Within r2SCAN, Y2Ru2Zn (space group #71) is found to have a frequency of the lowest Γ-point optical mode (negative values denote imaginary frequencies) of 105.1 cm⁻¹. TiMo2Al (space group #216) was studied in PBEsol+DMFT, where its largest paramagnetic-state d-shell local moment at long times equals 0.225 Bohr magnetons, its instantaneous d-shell moment (maximum over sites) equals 1.781 Bohr magnetons and its quasiparticle mass enhancement factor m*/m_b equals 1.165. Sc2AgIn (space group #123) (pressure: 1 GPa) was studied in r2SCAN (remark: doubtful; without LO-TO splitting), where its highest Γ-point phonon frequency equals 218 cm⁻¹. Sr6Si2N (space group Fm-3m) was studied in PBEsol, where its average volume per atom equals 29 Å³ per atom. Pb4HgS3Se2 (space group #107) was studied in r2SCAN, where its average volume per atom equals 27 Å³ per atom. Cu3S2 (space group R32) was studied in HISS, where its average volume per atom equals 16 Å³ per atom. ZrCu3S4 (space group P-43m) was studied in WC (remark: doubtful: the average over energy may be far from the value at the Fermi level itself, and can even change the other way), where its average DOS within approximately ±0.2 eV of the Fermi level equals 1.032 states/eV per atom. Within r2SCAN, YAgAs (space group #194) (same cell size and shape as YPdAs) is found to have an average nearest-neighbour interatomic distance of 2.693 angstrom and an average of the 3 shortest interatomic distances from the Ag site of 2.487 angstrom. Within PET-OMat-S (machine-learned potential), YInN2 (space group #156) is found to have a G_VRH of 37.72 GPa, a Hill-averaged Young's modulus of 101.3 GPa, an elastic tensor component C11 of 170.2 GPa, an elastic tensor component C12 of 88.28 GPa, an elastic tensor component C13 of 86.11 GPa and an elastic tensor component C33 of 120.4 GPa. ScTaN2 (space group #194) was studied in r2SCAN+SOC, where its ΔE_f equals -1.9 eV per atom. Mg3Hg2O5 (space group #166) was studied in r2SCAN, where its average volume per atom equals 11 Å³ per atom. NbRhCo4 (space group #216) was studied in PET-OMat-S (machine-learned potential), where its compression modulus equals 196 GPa. LiCuAl2Te4 (space group #82) was studied in LDA, where its frequency of the lowest Γ-point optical mode (negative values denote imaginary frequencies) equals 53.01 cm⁻¹, its average electronic part of the relative permittivity equals 8.202, its long-wavelength index of refraction (isotropic average) equals 2.864 and its optical birefringence (extraordinary minus ordinary) equals -0.002. Hf2ZrTi3N6 (space group #12) (+0.8% uniaxial strain parallel to [100]) was studied in r2SCAN (remark: without LO-TO splitting), where its highest Γ-point phonon frequency equals 552 cm⁻¹. Within PBEsol, chalcopyrite ZnSnN2 ((001) plane strained biaxially by +1%, remaining dimensions unchanged) is found to have a frequency of the lowest Γ-point optical mode (negative values denote imaginary frequencies) of 137.6 cm⁻¹. ZrTaTi2Ge2 (space group #99) was studied in HSE06, where its theoretical VBM–CBM gap equals 0.0 eV.